Simulation summary

Compound & Space group & System & Method & Remark & Result & lab value \\
\hline
Li2Au & I4/mcm & - & AM05 & - & energy of formation -0.3 eV/atom & - \\
PdPtNi$_{2}$ & R$\bar{3}$m & - & PET-OMat-S (machine-learned potential) & - & volume 13 Å³/atom & - \\
NiCu3 & Cmmm & +2.4% biaxial strain in the (100) plane, other dimensions held & GGA-PBEsol & - & mean distance to the nearest neighbour 2.508 Å; shortest distance from Cu to its first shell of neighbours 2.508 Å; longest distance from Cu to its first shell of neighbours 2.573 Å & - \\
Ba$_{3}$CaTa$_{2}$O$_{9}$ & P6$_{3}$/mmc & - & HSE06@PBE & - & calculated smallest direct gap 5.433 eV & - \\
Ca$_{3}$BiPO$_{8}$ & R3m & - & GGA-PBE & doubtful: it includes the strain energy of another functional's geometry & energy of formation -2.1 eV/atom & - \\
ReW2S5Se & - & free-standing 2D crystal & GGA-PBE & - & density of states within about 0.2 eV of the Fermi level 0.418 states/eV per atom; spin polarisation near the Fermi level 31.74 %; largest spin moment on one atom 0.530 μB & - \\
MgZnO2 & R-3m & -1% uniaxial strain along [0001] & GGA-PBEsol & - & lattice constant a 3.014 Å; lattice constant c 14.47 Å; density 5.322 g/cm³; mean distance to the nearest neighbour 2.108 Å; shortest distance from O to its first shell of neighbours 2.098 Å; longest distance from O to its first shell of neighbours 2.137 Å & - \\
ReSSe & P-3m1 & -1% biaxial strain in the (0001) plane & rev-vdW-DF2 & - & density of states within about 0.2 eV of the Fermi level 0.619 states/eV per atom & - \\
tetragonal GeS$_{2}$ & I$\bar{4}$2d & - & GW (G0W0 from PBE) & - & calculated band gap 3.7 eV & GeS2 (phase not stated): band gap 3.4 eV \\
SbFeO$_{3}$ & R3m & uniaxial strain ε = +0.75% along [0001] & GGA-PBE & - & net moment 0.0 μB/atom & - \\
YCd$_{3}$ & Fm$\bar{3}$m & - & r²SCAN & - & lowest optical phonon at the zone centre (negative if imaginary) 95.18 cm⁻¹ & - \\
YGaAlN$_{3}$ & P1 & - & PET-OMAD-S (machine-learned potential) & - & shear modulus (Hill average) 67.65 GPa; Young's modulus (Hill average) 178.1 GPa; highest zone-centre vibration of the computed cell 743.9 cm⁻¹; energy relative to the Cc order 1.279 meV/atom & - \\
TaMo & Cmmm & +0.75% biaxial strain in the (100) plane & GGA-PBE & without LO-TO splitting & top optical phonon 210 cm-1 & - \\
SnSiO$_{4}$ & Cmmm & uniaxial strain ε = -0.5% along [100] & GGA-PBE & - & lowest optical phonon at the zone centre (negative if imaginary) 139.5 cm⁻¹; mean electronic relative permittivity 4.144 & - \\
V$_{2}$W$_{3}$N$_{5}$ & P$\bar{6}$m2 & uniaxial strain ε = +2.4% along [0001] & r²SCAN & - & density of states within about 0.2 eV of the Fermi level 0.356 states/eV per atom & - \\
Al$_{2}$NP & R3m & - & GGA-PBEsol & - & energy of formation -0.7 eV/atom & - \\
In$_{2}$GaAs$_{3}$ & I$\bar{4}$m2 & ε$_{biax}$ = -1.2% in the (001) plane & GGA-PBEsol & - & lowest optical phonon at the zone centre (negative if imaginary) 47.78 cm⁻¹ & - \\
Cs$_{2}$RbV$_{2}$F$_{9}$ & P6$_{3}$/mmc & - & PBE+U & - & net moment 0.3 μB/atom & - \\
CuFeSe2 & P-42m & - & GGA-PBE & - & calculated band gap 0.0 eV & - \\
ZnTe & - & ε$_{biax}$ = -2% in the (110) plane & PBE0@PBE & - & calculated smallest direct gap 2.631 eV & unstrained ZnTe (cubic, F-43m): band gap 2.26 eV (300 K) \\
PtNiSi & F-43m & - & r²SCAN & - & volume 14 Å³/atom & - \\
Ba$_{3}$ZnV$_{2}$O$_{9}$ & P$\bar{3}$m1 & - & PBE+U & - & volume 13 Å³/atom & - \\
fluorite-type CrH$_{2}$ & - & same cell size and shape as VH$_{2}$ & MACE-MPA-0 (machine-learned potential) & - & longitudinal speed of sound in a polycrystal 5.389 km/s; transverse speed of sound in a polycrystal 3.626 km/s; elastic Debye temperature 640.6 K & - \\
InAl$_{3}$AsBi$_{3}$ & Cm & ε$_{biax}$ = +2.4% in the (001) plane & MACE-MPA-0 (machine-learned potential) & - & volume 32 Å³/atom & - \\